{"compound": "fluorite-type PtAl2", "space_group": "Fm-3m", "system": "Sn substituting for Pt, 1 in 16", "method": "GAM", "density of states within about 0.4 eV of the Fermi energy [states/eV per atom]": 0.359}
{"compound": "AlMg3Zn (110) surface", "space_group": "C2/m", "system": "8.4 Å thick", "method": "PET-OMat-S (machine-learned potential)", "surface energy per unit area [J/m2]": 0.64}
{"compound": "Al2CS", "space_group": "I-42d", "method": "r2SCAN meta-GGA", "remark": "doubtful", "hole effective mass (harmonic mean over directions) [mₑ]": 0.519}
{"compound": "Co2Ni5Pd", "space_group": "R3m", "method": "PET-OMat-S (machine-learned potential)", "V/N [Å³ per atom]": 11.5}
{"compound": "CuGaS2 (copper gallium disulfide)", "space_group": "C2/m", "method": "DFT (PBEsol)", "calculated band gap [eV]": 0.43, "lab value": "CuGaS2 (chalcopyrite, I-42d): band gap = 2.4 eV (300 K)"}
{"compound": "CoRh2S4", "space_group": "Fd-3m", "method": "SevenNet-0 (machine-learned potential)", "V/N [Å³ per atom]": 16.3}
{"compound": "MgSc3Ni2", "space_group": "P4/mmm", "system": "(110) surface, 8.9 Å film", "method": "DFT-LDA", "calculated band gap [eV]": 0.00}
{"compound": "ReSiTa (10-10) surface", "space_group": "P-62m", "system": "11.8 Å thick", "method": "DFT (PBEsol)", "electron work function [eV]": 4.64}
{"compound": "Hf2PdNi3Al2", "space_group": "P3m1", "system": "neutral Hf-on-Pd antisite, 32-atom cell, from the pure elements", "method": "r2SCAN meta-GGA", "formation energy E_f [eV]": 3.05}
{"compound": "BaO9Pb2Sc4", "space_group": "R-3m", "method": "DFT (PBEsol)", "remark": "doubtful: the cell and its end members may not have kept one structure", "mixing energy relative to Ba3Sc4O9 and Pb3Sc4O9 in the R-3m structure [meV atom⁻¹]": -29.84}
{"compound": "NiSn4", "space_group": "P4/nbm", "method": "HISS", "density of states within about 0.4 eV of the Fermi energy [states/eV per atom]": 0.336}
{"compound": "Fe2NiTe2", "space_group": "Ibam", "system": "free-standing 2D crystal, 1-layer slab", "method": "r2SCAN+rVV10", "cleavage energy [J/m2]": 0.37}
{"compound": "Pb2SeSnTe2", "space_group": "P3m1", "system": "neutral Te self-interstitial (Te_i), 24-atom simulation cell, with respect to the elemental phases", "method": "WC", "remark": "doubtful: it includes the strain energy of another functional's geometry", "formation energy E_f [eV]": 1.99}
{"compound": "GeSiSn3", "space_group": "R3m", "method": "DFT (PBEsol)", "formation energy per atom [eV per atom]": 0.09}
{"compound": "AgAuCu4Y6", "space_group": "I4/mmm", "method": "DFT (PBEsol)", "V/N [Å³ per atom]": 21.0}
{"compound": "CuTiZr (110) surface", "space_group": "I4mm", "system": "8.6 Å thick", "method": "PET-OMat-S (machine-learned potential)", "surface energy per unit area [J/m2]": 1.69}